Calculated properties

Task: estimate the r²SCAN+rVV10 result for MnSiTe3 (R-3).
Answer: magnetisation μ0M 0.33 T and spin polarization at the Fermi level 100 %